[DFT (PBEsol)] SnSc2Se2Te2 (C2), C2 order (remark: doubtful): electron effective mass = 0.42 electron masses
[DFT (LDA)] C10H15N3O8 (P1): electron effective mass = 4.25 electron masses
[DFT (r2SCAN)] Fr2NiF6 (Fm-3m), +1.5% biaxial strain in the (001) plane, other dimensions held (remark: doubtful): electron effective mass = 5.93 electron masses
[GAM] C16H10ZnN4O2 (P-1), +2.4% uniaxial strain along [100] (remark: doubtful): electron effective mass = 5.09 electron masses